Simulation summary

With ωB97M-V//r²SCAN+rVV10, we obtain for the ligand transfer Cl* + HCOOH → HCOO* + HCl, which hands HCOO to a top Cu atom (originally bonded to 3 Cl) on CuCl(110) facet (lateral cell area of 1.60 nm²) (remark: r2SCAN+rVV10 missed its lab check on barriers; a lower path may exist; the whole slab distorted, so it may not be the real surface) an Ea from the adsorbed state of 1.40 eV, a relative energy of the transition state, with the separated reactants as zero of 0.91 eV and a barrier for the reverse step, starting from the adsorbed products of 0.48 eV.